## rhombohedral nickel monoaluminide (NiAl) (R-3m), V_Al^{×}, supercell size: 32 atoms
r2SCAN results
electronic density of states near the Fermi level (within about 0.4 eV): 0.521 states/eV per atom

## orthorhombic ordered Hf0.5Ti0.5Si2 (F222), Mo_Hf, 1 out of 6
PET-OMAD-S (machine-learned potential) results
ΔE_sub: -0.1 eV